Sn on Ga's site with added H near the interface of amorphous Al2O3 on β-Ga2O3(-201), 2.3 Å into the β-Ga2O3 from interface 1
functional: DFT-r2SCAN
remark: one site in one model; its depth differs with its charge; not checked against measurements
binding energy (positive if bound) relative to interstitial H 4.3 Å into the β-Ga2O3 (Fermi level at the VBM of β-Ga2O3): -0.29 eV
binding energy (positive if bound) relative to interstitial H 4.3 Å into the β-Ga2O3 (Fermi level at mid-gap of β-Ga2O3): -0.29 eV
binding energy (positive if bound) relative to interstitial H 4.3 Å into the β-Ga2O3 (Fermi level at the CBM of β-Ga2O3): -0.29 eV